DFT results

With PBEsol on r2SCAN+rVV10 geometries, we obtain for a free-standing (001) film of 6 cation layers cut from polar orthorhombic (Pca21) HfO2 (polar axis c, 1×2 cell, with 2 × (OH⁻ added on the positive face and H⁺ added on the negative face), doped with 2 Sc for Hf and 1 O vacancy per 52 Å² cell, dopants in the outermost cation layer at the polarization's positive face) (remark: the same calculation in r2SCAN+rVV10 missed its lab check) a segregation energy from the film's middle (negative if favorable) of 0.009 eV per Sc.